First-principles data

WSSe bilayer sliding from AbA BcB to AbA CaC stacking, lower layer Se-W-S and upper layer S-W-Se from the bottom, -4% equibiaxial strain, bottom-up stacking notation, uppercase anions
functional: rev-vdW-DF2
remark: not checked against measurements
lattice constant (fixed at the monolayer value under this strain): 3.104 Å
change in the vacuum-to-vacuum electric potential difference, top minus bottom: 118.9 mV
half the magnitude of the change in 2D out-of-plane polarization on switching: 0.526 pC/m
monolayer 2D elastic constant C11: 187.7 N/m
monolayer 2D elastic constant C12: 34.6 N/m

ZrSSe-on-PtSe2 bilayer, with the ZrSSe layer ordered Se-Zr-S upward, going from AbC AbC to AbC BcA stacking by sliding, bottom-up stacking notation, uppercase anions, strained into a commensurate 1×1 cell
functional: r2SCAN+rVV10
remark: not checked against measurements
lattice constant a: 3.709 Å
equibiaxial strain in the PtSe2 layer: 0.59 %
biaxial strain of the ZrSSe (Se-Zr-S from the bottom) layer: -0.65 %
magnitude of the vacuum-level difference across a freestanding ZrSSe layer on this lattice: 0.059 V
change in the vacuum-to-vacuum electric potential difference, top minus bottom: 5.1 mV
half the magnitude of the change in 2D out-of-plane polarization on switching: 0.023 pC/m

antiparallel bilayer of GaSe-type AlSe on ZrS2 sliding from AbC AccA to AbC BaaB stacking, bottom-up stacking notation, uppercase anions, strained into a commensurate 1×1 cell
functional: rev-vdW-DF2
remark: not checked against measurements
lattice constant a: 3.707 Å
change in the vacuum-to-vacuum electric potential difference, top minus bottom: -64.6 mV
half the magnitude of the change in 2D out-of-plane polarization on switching: 0.286 pC/m

CuScP2Se6 (monolayer, CuInP2S6-type), relaxed from a polar start, dipole pointing up
functional: DFT (LDA)
remark: not checked against measurements; it has no polar well
lattice constant a: 6.225 Å
distance between the top and bottom atomic planes: 3.34 Å
electrostatic potential step ΔV (upper minus lower vacuum): -0.003 V

bilayer of GaSe-type Ga2SSe (S-Ga-Ga-Se from the bottom) sliding from AbbA BccB to AbbA CaaC stacking, site order: bottom to top, uppercase = anion
functional: rev-vdW-DF2
remark: not checked against measurements
lattice parameter fixed to that of the isolated monolayer: 3.693 Å
change in the vacuum-to-vacuum electric potential difference, top minus bottom: 35.6 mV
half the magnitude of the change in 2D out-of-plane polarization on switching: 0.158 pC/m

an antiparallel bilayer of CaI2 sliding from AbC AcB to AbC BaC stacking, sites lettered from the bottom, anions in capitals
functional: optB86b-vdW
remark: not checked against measurements
lattice parameter fixed to that of the isolated monolayer: 4.447 Å
change in the vacuum-to-vacuum electric potential difference, top minus bottom: 11.5 mV
half the magnitude of the change in 2D out-of-plane polarization on switching: 0.051 pC/m
monolayer 2D elastic constant C11: 20.1 N/m
monolayer 2D elastic constant C12: 4.1 N/m

MoS2, 6 layers, stacking AbA BcB AbA BcB CaC AbA, site order: bottom to top, uppercase = anion
functional: rev-vdW-DF2
remark: not checked against measurements
lattice parameter fixed to that of the isolated monolayer: 3.163 Å
electrostatic potential jump from the vacuum below to the vacuum above: -190.1 mV
vertical electric polarisation P_2D (upwards taken as positive): -1.683 pC/m

antiparallel heterobilayer of MgCl2 (top) and GaS (bottom) under the AbbA BaC → AbbA CbA sliding transition, bottom-up stacking notation, uppercase anions, strained into a commensurate 1×1 cell
functional: optB86b-vdW
remark: not checked against measurements
lattice constant a: 3.603 Å
change in the vacuum-to-vacuum electric potential difference, top minus bottom: 21.5 mV
half the magnitude of the change in 2D out-of-plane polarization on switching: 0.095 pC/m
peak interlayer shear stress (out of AbbA CbA stacking): 241 MPa

a CuInP2S6-type monolayer of CuBiP2S6, relaxed from a polar start, dipole pointing up
functional: DFT-r2SCAN
remark: not checked against measurements; another form is lower than the polar one
lattice constant a: 6.287 Å
distance between the top and bottom atomic planes: 3.46 Å
vertical electric polarisation P_2D (upwards taken as positive): 2.49 pC/m
electrostatic potential step ΔV (upper minus lower vacuum): 0.282 V

GaS 4-layer slab, AbbA/BccB/CaaC/AccA stacking, site order: bottom to top, uppercase = anion
functional: r2SCAN+rVV10
lattice parameter fixed to that of the isolated monolayer: 3.576 Å

antiparallel vdW heterojunction of 1L MgCl2 on 1L SnS2 during interlayer slip from AbC-AcB to AbC-BaC, bottom-up stacking notation, uppercase anions, strained into a commensurate 1×1 cell
functional: r2SCAN+rVV10
remark: not checked against measurements
lattice constant a: 3.640 Å
equibiaxial strain in the SnS2 layer: -0.41 %
equibiaxial strain in the MgCl2 layer: 0.76 %
change in the vacuum-to-vacuum electric potential difference, top minus bottom: 12.6 mV
half the magnitude of the change in 2D out-of-plane polarization on switching: 0.056 pC/m
work of separation of the AbC AcB stacked bilayer: 12.49 meV/Å^2

antiparallel heterobilayer of CdCl2 (top) and GaSe (bottom) under the AbbA BaC → AbbA CbA sliding transition, bottom-up stacking notation, uppercase anions, strained into a commensurate 1×1 cell
functional: rev-vdW-DF2
remark: not checked against measurements
lattice constant a: 3.798 Å
change in the vacuum-to-vacuum electric potential difference, top minus bottom: 22.2 mV
half the magnitude of the change in 2D out-of-plane polarization on switching: 0.098 pC/m

bilayer of GaSe-type GaInTe2 (Te-Ga-In-Te from the bottom) sliding from AbbA BaaB to AbbA CbbC stacking, site order: bottom to top, uppercase = anion
functional: r2SCAN+rVV10
lattice parameter fixed to that of the isolated monolayer: 4.176 Å

bilayer of GaSe-type GaInS2 (S-In-Ga-S from the bottom) on HfSe2 sliding from AbC AbbA to AbC BccB stacking, bottom-up stacking notation, uppercase anions, strained into a commensurate 1×1 cell
functional: optB86b-vdW
remark: not checked against measurements
lattice constant a: 3.726 Å
change in the vacuum-to-vacuum electric potential difference, top minus bottom: -40.1 mV
half the magnitude of the change in 2D out-of-plane polarization on switching: 0.178 pC/m

bilayer of WSiGeN4 (N-Ge-N-W-N-Si-N from the bottom) on MoSi2N4 sliding from AbBcBbA BcCaCcB to AbBcBbA CaAbAaC stacking, bottom-up stacking notation, uppercase anions, strained into a commensurate 1×1 cell
functional: optB86b-vdW
remark: not checked against measurements
lattice constant a: 2.929 Å
change in the vacuum-to-vacuum electric potential difference, top minus bottom: -223.0 mV
half the magnitude of the change in 2D out-of-plane polarization on switching: 0.987 pC/m
peak interlayer shear stress (out of AbBcBbA BcCaCcB stacking): 561 MPa

bilayer of H-MoSeTe (Se-Mo-Te from the bottom) on H-MoSeTe (Te-Mo-Se from the bottom) sliding from AbA BcB to AbA CaC stacking, site order: bottom to top, uppercase = anion
functional: r2SCAN+rVV10
remark: not checked against measurements
lattice parameter fixed to that of the isolated monolayer: 3.418 Å
magnitude of the electrostatic potential step across a lone H-MoSeTe layer on this lattice: 0.788 V
change in the vacuum-to-vacuum electric potential difference, top minus bottom: 135.0 mV
half the magnitude of the change in 2D out-of-plane polarization on switching: 0.598 pC/m
interlayer cohesive energy: 21.89 meV/Å^2
activation energy for interlayer sliding: 18.26 meV per unit cell